Simulation summary

With PBE+D3(BJ), we obtain for the (010) surface of SnGeSiN4 (space group P21/m) (6.3 Å film) a VBM depth below vacuum of 5.88 eV. Calculations on lacunar spinel Mo<sub>4</sub>GaS<sub>8</sub>(001) surface (space group No. 216) (4.8 Å thick film) with LDA yield a net magnetic moment μ of 0.00 μB/atom. With GFN1-xTB (tight binding), we obtain for ordered NbW<sub>0.5</sub>Mo<sub>0.5</sub>Se<sub>4</sub> (space group No. 25) a DOS near E<sub>F</sub> (about ±0.4 eV) of 0.551 states/eV per atom. With LDA, we obtain for the (11-20) surface of AgCuZn3 (space group P3m1) (6.4 Å film) (remark: doubtful) a DOS near E<sub>F</sub> (about ±0.2 eV) of 0.449 states/eV per atom. Calculations on a neutral missing Bi atom (v<sub>Bi</sub>) (site 3 of 4) in CsBi (space group No. 14) (Cs-rich case, periodic cell with 32 atoms) with PBE yield an E<sub>form</sub> of 0.12 eV. With LDA, we obtain for a free-standing 2D crystal of thallous oxide an electron affinity (EA) of 4.12 eV. With r2SCAN, we obtain for neutral C at an interstitial site (C<sub>i</sub>) in pyrite-type silicon diarsenide (24-atom host supercell) a DOS near E<sub>F</sub> (about ±0.4 eV) of 0.209 states/eV per atom. Calculations on RuIrNiCu(110) surface (space group No. 25) (8.7 Å thick film) with PW91 yield a DOS near E<sub>F</sub> (about ±0.2 eV) of 1.158 states/eV per atom. With revPBE, we obtain for Cu3Al (space group Pmmn) (remark: doubtful: it includes the strain energy of another functional's geometry) an E<sub>f</sub> of -0.18 eV atom⁻¹. Measurements on Cu3Al (phase not stated) find a formation enthalpy of -16.8 kcal/mol, or -0.182 eV/atom (298 K). Calculations on a neutral F interstitial in 1T-PtSe2 (space group P-3m1) (27-atom cell) with vdW-DF-cx yield a DOS near E<sub>F</sub> (about ±0.4 eV) of 0.240 states/eV per atom. With PBE, we obtain for Ta<sub>2</sub>MoCo(110) surface (space group No. 225) (6.7 Å thick film) a net magnetic moment μ of 0.07 μB/atom. With r2SCAN, we obtain for P replacing O (P<sub>O</sub>) in rhombohedral BFO (1/18 substitution) a lattice parameter along the a axis of 5.612 angstrom, a lattice parameter c of 14.33 angstrom, an average distance from the dopant site to its nearest neighbor of 2.253 angstrom and a relative change in mean atomic volume of 4.868 %.